Within DFT (r2SCAN), a Zn atom (bonded to 4 O at 1.94 to 2.03 Å) in a-InGaZnO<sub>4</sub> model prepared by cooling at 270 K/ps (no defects, quench #7) (remark: such values missed their lab check; a learned potential made the glass) is found to have a nuclear quadrupole coupling constant C_Q of ⁶⁷Zn of 27.3 MHz and a η (EFG) of 0.08.